First-principles data

- MgHfO₃ in R3c: r²SCAN (remark: without LO-TO splitting) top optical phonon 762 cm-1